Simulation summary

FeCo8 (space group I4/mmm)
functional: DFT (r2SCAN)
ρ: 8.88 g/cm³
energy relative to competing phases: 44 meV atom⁻¹
atomization energy per atom: 4.73 eV/atom
density of states at the Fermi energy: 0.72 per eV per atom

In$_6$TeO$_{12}$ (space group R$\bar{3}$)
functional: Meep, on r²SCAN with the gap of HSE06
polarization extinction ratio (PER) of the wire grid at 248 nm: 6.7 dB
WGP transmittance at 248 nm: 76 %

defect chalcopyrite ZnGa2Se4 (space group I-4)
functional: hybrid DFT (HSE06)
cell volume per atom: 24.5 A^3/atom

dithorium triselenide (space group R$\bar{3}$m)
functional: r²SCAN+rVV10
total magnetic moment per atom: 0.00 μ_B/atom